First-principles data

When the gas-phase dissociative ionization e⁻ + GeMe3(NH2) → GeMe3 + NH2⁺ + 2 e⁻ is calculated with ωB97M-V//ωB97X-D3(BJ) (remark: not checked against measurements), the thermochemical threshold energy at 0 K is 14.90 eV.
When a surface Cu atom (bonded to 9 Cu, and to Sb of the adsorbate; level with the adsorbate-free surface's top heavy atom) beside intact adsorbed SbCl3 on pristine copper (111) substrate (coverage = 1.14/nm2) is calculated with r2SCAN+rVV10 (remark: at best metastable, as a reacted form is lower), the shortest bond length Cu-Cu is 2.47 Å, the longest bond length Cu-Cu is 2.58 Å and the bond length Cu-Sb (to the adsorbate) is 2.54 Å.
We ran LAK on r2SCAN geometries on an O atom (bonded to 1 Ga and 3 Zn; 2.98 Å from the defect) at an O vacancy (charge 0; the missing O was bonded to 2 Ga and 1 Zn; nearest metals In at 2.1 Å, Zn at 2.1 Å, Ga at 2.2 Å, Ga at 2.9 Å and In at 3.2 Å) in glassy InGaZnO$_{4}$ (remark: such values missed their lab check; a learned potential made the glass) and found that its quadrupole coupling C_Q of ¹⁷O is -3.42 MHz.
When W$_{3}$NiB$_{3}$ (Cmcm, #63) (r2SCAN-optimized geometry with lattice parameters a < b < c) is calculated with LAK, the product ρλ of resistivity and mean free path (constant mean free path, along a) is 16.2 ×10⁻¹⁶ Ω m², the product ρλ of resistivity and mean free path (constant mean free path, along b) is 13.1 ×10⁻¹⁶ Ω m², the product ρλ of resistivity and mean free path (constant mean free path, along c) is 15.2 ×10⁻¹⁶ Ω m² and the product ρλ of resistivity and mean free path (constant mean free path, from the conductivity's mean over directions) is 14.7 ×10⁻¹⁶ Ω m².
We ran RPBE on rescaled r2SCAN geometries on F$_\text{i}$ in IrAl (Pm-3m, #221) (1 bar F$_{2}$ atmosphere, in the absence of compound formation) (remark: not checked against measurements; the real crystal is probably full of vacancies, unlike this ideal one) and found that its log10 of the solubility in F atoms per host atom (100 °C) is -32.3, its log10 of the solubility in F atoms per host atom (400 °C) is -19.5 and its log10 of the solubility in F atoms per host atom (800 °C) is -13.6.
When Pbca-HfO$_{2}$ (antipolar orthorhombic polymorph) (epitaxially strained to the (111) plane of the polar phase at -1% biaxial strain, in its own lowest-energy orientation) is calculated with r2SCAN+rVV10, the volume per cation site is 32.57 Å³ and the mean in-plane stress (positive if tensile) is -3.5 GPa.
When the polar Pca2₁ phase of HfO$_{2}$ with 3.12 cat.% Ca and compensating vacancies on 1.56% of O sites ((001) film, biaxial strain ε = -1%, one Hf$_{31}$CaO$_{63}$ quasirandom cell, lowest-lying unconstrained +P to −P path found, 32 f.u.) is calculated with r2SCAN+rVV10 (remark: not checked against measurements; the path passes a structure below both polar states), the switching barrier is 33.3 meV per formula unit.
We ran optB88-vdW//rev-vdW-DF2 on the reaction SiH4* + Br* → SiH3* + HBr* on Mo(110) precovered with 6.2 Br per nm² (1.12 nm² cell) (remark: the same calculation in rev-vdW-DF2 missed its lab check on clean surfaces' barriers; an adsorbed state may be short-lived; the barrier may be too high, as the path starts above the reactants' lowest state; only an estimate, as no saddle converged; further bonds break past the saddle) and found that its reverse activation barrier from the separately adsorbed products is 0.94 eV.
We ran r2SCAN+rVV10 on rev-vdW-DF2 geometries on an ordered monolayer of the phosphonic acid C12H11O3P (R-PO(OH)2 → RPO3H* + ½ H2, R = biphenyl-4-yl) on pristine (100) face of TiN (4.48 molecules/nm², 2 per cell) (remark: this kind of calculation missed its lab check; such changes were mostly too negative) and found that its change in work function on coating is 0.12 eV.
We ran harmonic transition-state theory on optB88-vdW//rev-vdW-DF2 on the surface dissociation step SiF$_{4}$* + * → SiF$_{3}$* + F* on Ni/Si-terminated NiSi(111) (remark: the same calculation in rev-vdW-DF2 missed its lab check on barriers) and found that its log10 of the forward rate constant in s⁻¹ (200 °C) is 4.4, its log10 of the forward rate constant in s⁻¹ (300 °C) is 5.7, its log10 of the forward rate constant in s⁻¹ (400 °C) is 6.6, its log10 of the backward rate constant in s⁻¹ (300 °C, per site at unit coverages) is -3.1 and its log10 of the reaction probability per collision from the gas (300 °C) is -6.8.
We ran scalar-relativistic Hartree-Fock on an isolated neutral Cu–Ta atom pair (lowest-energy state found, zero impact parameter, as a function of c.m. collision energy) (remark: not checked against measurements; lacks spin-orbit coupling, which matters here) and found that its distance of closest approach (at 1 eV) is 2.174 Å, its distance of closest approach (at 3 eV) is 1.941 Å, its distance of closest approach (at 10 eV) is 1.622 Å, its distance of closest approach (at 30 eV) is 1.340 Å and its distance of closest approach (at 100 eV) is 1.076 Å.
When the reaction RuCpEt(CO)2 → Ru(C5H5)Et(CO)* + CO (RuCpEt(CO)2 = dicarbonyl(cyclopentadienyl)(ethyl)ruthenium) on amorphous Al2O3 with 7.2 OH per nm² (1.11 nm² cell) is calculated with optB88-vdW//r2SCAN+rVV10 (remark: not checked against measurements; one patch of a glass that a learned potential made; the slab has a lower form), the reaction energy (from the separated reactants to the adsorbed products) is 0.33 eV, the reaction energy (from the separated reactants to the separated products) is 0.70 eV, the reaction energy (from the separated reactants to the separated products, with the surface annealed) is 0.62 eV and the desorption energy of the gaseous product is 0.37 eV.
When Al on Ga's site with added F near the interface of amorphous SiO2 on amorphous InGaZnO4 (model 2) (2.3 Å into the amorphous InGaZnO4 from interface 1) is calculated with HSE06 (remark: one site in one model; the passivant doesn't stay bonded at the defect; includes a wider rearrangement of the stack; its depth differs with its charge; this method missed its lab check), the transition level above valence band of amorphous InGaZnO4 (+1/-1) is 1.14 eV.
We ran PBE0-D3(BJ) on r2SCAN+rVV10 geometries on the reaction P-O + H2O → P-OH + H-O of one molecule with one P-O bond in borophosphosilicate glass with three B and two P to 14 Si (modelled as Si28B6P4O75) (lowest found in a search over such bonds) (remark: the same calculation in r2SCAN+rVV10 missed its lab check on reaction energies; the glass is a bond-switching model) and found that its reaction energy (from the free gas and the empty glass, negative if favourable) is -0.71 eV.
We ran r2SCAN+rVV10 on one HCl molecule in amorphous hydrogenated carbon (a-C:H) containing 36 at.% hydrogen (C$_{96}$H$_{54}$ model) (at one cell's bottleneck, in a ring of 24 C atoms, centred 1.65 Å from the nearest atom of the undisturbed glass, closest contact H to C 1.62 Å, at the transition state) (remark: the glass is a bond-switching model; for the intact gas, which may also react with the glass; a lower path may be missing) and found that its harmonic wavenumber of the guest with the glass held still (highest mode) is 2330 cm-1, its harmonic wavenumber of the guest with the glass held still (2nd highest mode) is 680 cm-1, its harmonic wavenumber of the guest with the glass held still (3rd highest mode) is 500 cm-1, its harmonic wavenumber of the guest with the glass held still (4th highest mode) is 320 cm-1 and its harmonic wavenumber of the guest with the glass held still (5th highest mode) is 130 cm-1.
When the gas-phase reaction [GaCl2(OMe)]2 → 2 GaCl2(OMe) is calculated with a collision-limit estimate on PBE0-D3(BJ) (remark: not checked against measurements), the log10 of an upper bound on the high-pressure rate constant in s⁻¹ (200 °C) is -3.4, the log10 of an upper bound on the high-pressure rate constant in s⁻¹ (300 °C) is 0.7 and the log10 of an upper bound on the high-pressure rate constant in s⁻¹ (400 °C) is 3.7.
When In-substituted wurtzite AlN (25% cation-site substitution) (σ = 0, single SQS configuration, Al$_{36}$In$_{12}$N$_{48}$) is calculated with HSE06, the static permittivity perpendicular to c (at fixed strain) is 8.61 and the static permittivity along c (at fixed strain) is 10.00.
When IrIn$_{3}$ (Pnma, #62) (r²SCAN geometry, c < a < b setting) is calculated with PBEsol, the ballistic conductance per area (across the (001) plane) is 0.376 ×10¹⁵ S/m², the ballistic conductance per area (across the (100) plane) is 0.365 ×10¹⁵ S/m², the ballistic conductance per area (across the (010) plane) is 0.378 ×10¹⁵ S/m², the ballistic conductance per area (across the (110) plane) is 0.345 ×10¹⁵ S/m², the ballistic conductance per area (across the (101) plane) is 0.360 ×10¹⁵ S/m² and the ballistic conductance per area (across the (011) plane) is 0.363 ×10¹⁵ S/m².
When a Zn atom (bonded to 4 O; 3.31 Å from the defect) at interstitial H (charge -1; as a hydroxyl; nearest metals Zn at 2.3 Å, In at 2.5 Å, In at 2.6 Å, In at 2.6 Å and In at 2.8 Å) in a-In–Ga–Zn–O with cation ratio In:Ga:Zn = 4:1:1 is calculated with r2SCAN (remark: not checked against measurements; a learned potential made the glass; it may ionize in a larger cell; metals trap two of the electrons, and in HSE06 such forms are almost never as stable as charge +1; without the cell's charged background, about 0.2 eV higher per unit of positive charge; with the core hole its sign may differ), the initial-state Zn 1s binding-energy shift (relative to its element's mean in the defect-free film) is 0.13 eV and the initial-state Zn 1s binding-energy shift (relative to the same atom without the defect) is 0.18 eV.
We ran HSE06 on r2SCAN+rVV10 geometries on polar orthorhombic Hf$_{0.5}$Zr$_{0.5}$O$_{2}$ whose cation sites are 6.25% La and 3.12% Ti, with 1.56% of the O sites vacant to compensate (cell relaxed to zero stress, single Zr$_{15}$Hf$_{14}$La$_{2}$TiO$_{63}$ SQS, all units switched together via the tetragonal structure) and found that its theoretical band gap (at the transition state) is 4.80 eV.
When gaseous Ir(OMe)3 (name: trimethoxoiridium) is calculated with ωB97M-V//ωB97X-D3(BJ), the ground-state spin multiplicity is 1.
We ran optB88-vdW//rev-vdW-DF2 on the reaction SiI3CH3* → SiI2CH3* + I* on Si-terminated ZrSi2(021) (axes c < a < b) (remark: the same calculation in rev-vdW-DF2 missed its lab check) and found that its activation barrier from the adsorbed reactant is 0.12 eV and its energy of the transition state relative to the gas-phase reactant is -0.75 eV.
When the anti-phase boundary on the (110) plane in ZnSe (F-43m, #216) (with in-plane displacement from the ideal configuration, p-type, carrier density 2×10²⁰ cm⁻³) is calculated with PBEsol on r2SCAN geometries (remark: not checked against measurements), the fault energy is 1697 mJ/m².
We ran B2GP-PLYP-D3(BJ)//ωB97X-D3(BJ) on the gas-phase dissociative electron attachment e⁻ + MoCl2(OMe) → MoCl2⁻ + OCH3 (remark: not checked against measurements) and found that its thermochemical threshold energy at 0 K is 1.61 eV.